Crystal, Symmetry, Case, Theory, Remark, Result
ScSnTe, "P4/nmm, #129", -, LDA, -, electronic density of states near the Fermi level (within about 0.4 eV) 0.505 states/eV per atom
Sc4AuZnGa2, R-3m, -, v2-sregTM, -, electronic density of states near the Fermi level (within about 0.4 eV) 0.692 states/eV per atom
CHf2N2Nb2, "Imm2, #44", "neutral N vacancy defect (site 1 of 2), 35-atom cell", r2SCAN, -, electronic density of states near the Fermi level (within about 0.4 eV) 0.396 states/eV per atom
SrCr2P2, I4/mmm, "La substituting for Sr, 1 in 5", AM05, -, electronic density of states near the Fermi level (within about 0.4 eV) 0.734 states/eV per atom; net spin magnetisation per cell 0.000 μB; largest local magnetic moment (spin contribution) 1.347 μB
alpha-Co, "P63/mmc, #194", "substitutional Al, 1 in 36", r2SCAN+rVV10, -, electronic density of states near the Fermi level (within about 0.4 eV) 0.834 states/eV per atom; spin polarization P close to the Fermi level -65.53 %; largest local magnetic moment (spin contribution) 1.834 μB
NSnY2, "R-3m, #166", "neutral Sn vacancy defect, 28-atom cell", PBEsol, -, electronic density of states near the Fermi level (within about 0.4 eV) 0.394 states/eV per atom
Hf6O, P-31m, "neutral N interstitial, 28-atom cell", MS-PBEl, -, electronic density of states near the Fermi level (within about 0.4 eV) 0.593 states/eV per atom
Al2Pd, "Fm-3m, #225", "Sb substituting for Pd, 1 in 16", HSE06, doubtful, electronic density of states near the Fermi level (within about 0.4 eV) 0.292 states/eV per atom
C3HfTa3, "R3m, #160", "Nb substituting for Ta (site 3 of 3), 1 in 12", r2SCAN+SOC, -, electronic density of states near the Fermi level (within about 0.4 eV) 0.370 states/eV per atom
Ba2Pt5Si, "I4mm, #107", -, optB88-vdW, -, electronic density of states near the Fermi level (within about 0.4 eV) 0.363 states/eV per atom
Ba2GaIn4Zn3, "C222, #21", -, PBEsol, -, electronic density of states near the Fermi level (within about 0.4 eV) 0.384 states/eV per atom
Ag2Al3Ca2, "C2/m, #12", "Cd substituting for Ag, 1 in 12", r2SCAN+SOC, -, electronic density of states near the Fermi level (within about 0.4 eV) 0.436 states/eV per atom